When the (001) surface of Pd3AsSe [C2/m] (6.4 Å film) is calculated with hybrid DFT (HSE06), the E_vac − EF is 5.0 eV.
We ran DFT (r2SCAN) on SrCaGaSi [Amm2] and found that its unit-cell edge length a is 4.153 Å, its unit-cell parameter b is 4.573 Å and its c is 11.50 Å.
When triclinic Zn₂Cu₄Si₂TeSe₇ [No. 1] is calculated with DFT (LDA) (remark: doubtful: it includes the strain energy of another functional's geometry), the E_form is -0.2 eV per atom.
When the (001) surface of Al12Si [Im-3] (7.6 Å film) is calculated with HISS, the computed band-gap energy is 0.0 eV.